First-principles data

molybdenum (Mo) in Im-3m, ordered alloy with tungsten at a site fraction x = 1/16 on the molybdenum sublattice, neutral Mo15W cell of symmetry Pm-3m, in tension along [100], other stresses relaxed
functional: r²SCAN
bond length d of the most stretched Mo–Mo pair at a tensile strain of 12.5%: 3.572 Å
bond length d of the most stretched Mo–Mo pair at a tensile strain of 15%: 3.662 Å